Crystal & Symmetry & Functional & Result & observed \\
\hline
LiBeP (lithium beryllium phosphide) & No. 129 & r2SCAN & density 1.99 g/cm^3; decomposition energy (negative if stable) -128 meV/atom; energy of cohesion 3.59 eV atom⁻¹ & density 1.98 g/cm³ (anti-PbFCl type) \\
PdAu3 & I4/mmm & r²SCAN+rVV10 & density 17.51 g/cm^3; decomposition energy (negative if stable) -2 meV/atom; energy of cohesion 4.06 eV atom⁻¹; D(E$_{F}$) 0.30 per eV per atom & - \\
K2MoF5 & C2/c & r²SCAN+U & density 3.18 g/cm^3; decomposition energy (negative if stable) -2 meV/atom & - \\
orthorhombic SrZrO$_{3}$ & No. 62 & r²SCAN+rVV10 & density 5.47 g/cm^3; decomposition energy (negative if stable) -41 meV/atom; energy of cohesion 6.95 eV atom⁻¹ & density 5.48 g/cm³ \\
HfMo$_{2}$B$_{2}$ (hafnium molybdenum boride) & No. 127 & r2SCAN & density 10.65 g/cm^3; decomposition energy (negative if stable) 144 meV/atom; energy of cohesion 6.51 eV atom⁻¹; D(E$_{F}$) 0.25 per eV per atom & - \\
Y$_{9}$In$_{3}$O$_{2}$ (yttrium indium oxide) & No. 164 & r2SCAN & density 5.81 g/cm^3; decomposition energy (negative if stable) 36 meV/atom; energy of cohesion 4.77 eV atom⁻¹; D(E$_{F}$) 0.53 per eV per atom & - \\
HfSnO$_{4}$ (hafnium tin oxide) & No. 141 & r2SCAN & density 7.70 g/cm^3; decomposition energy (negative if stable) 280 meV/atom; energy of cohesion 6.05 eV atom⁻¹ & - \\
BaSr$_{3}$Mn$_{4}$O$_{12}$ (barium strontium manganese oxide) & No. 187 & r²SCAN+U & density 5.64 g/cm^3; decomposition energy (negative if stable) 15 meV/atom & - \\
NOBr & No. 62 & optB86b-vdW & density 2.96 g/cm^3; decomposition energy (negative if stable) 166 meV/atom & - \\
Sb$_{4}$Te$_{2}$S & No. 166 & vdW-DF-cx & density 6.26 g/cm^3; decomposition energy (negative if stable) 8 meV/atom; D(E$_{F}$) 0.02 per eV per atom & - \\
Ba$_{2}$Pt$_{3}$Ge$_{5}$ (barium platinum germanide) & No. 72 & r2SCAN & density 9.59 g/cm^3; decomposition energy (negative if stable) 34 meV/atom; energy of cohesion 4.78 eV atom⁻¹; D(E$_{F}$) 0.36 per eV per atom & - \\
W-phase YMgZn$_{2}$ & - & r2SCAN & density 5.19 g/cm^3; decomposition energy (negative if stable) -23 meV/atom; energy of cohesion 2.56 eV atom⁻¹; D(E$_{F}$) 0.31 per eV per atom & - \\